Calculated properties

harmonic transition-state theory on RPBE//rev-vdW-DF2 gives the reaction Ir(EtCp)(chd)* + H* → Ir(chd)* + EtCpH* on Ir(211) (EtCpH: 1-ethylcyclopentadiene, chd: 1,3-cyclohexadiene) (remark: an adsorbate's ring lies on the surface, and has nearly left its metal; close to its periodic image, so may depend on the cell's size; a lower path, on which other bonds change too, may exist; a much lower path may exist; only an estimate, as no saddle converged) a common logarithm of the rate constant of the forward reaction in s⁻¹ per site, at 200 °C and unit coverages of -8.7, a common logarithm of the rate constant of the forward reaction in s⁻¹ per site, at 300 °C and unit coverages of -4.7 and a common logarithm of the rate constant of the forward reaction in s⁻¹ per site, at 400 °C and unit coverages of -1.9.